First-principles data

B replacing Si at the coincidence heterointerface of the tetragonal polymorph of WSi2, (110) face, and the Ta-terminated (0001) face of WC-prototype TaN, interfacial solute density of one atom per 0.71 nm², 4:9 surface cells in coincidence at 0.2°, TaN side strained by 3.1% and 2.3% by r2SCAN (remark: not checked against measurements; an idealized interface, with no sites tried inside the TaN; the host has moments that may be an artifact; the conductor would break within itself first) => free-surface segregation energy from a substitutional site in bulk WSi2 (negative if bound) (solute on the WSi2 fracture surface) 0.02 eV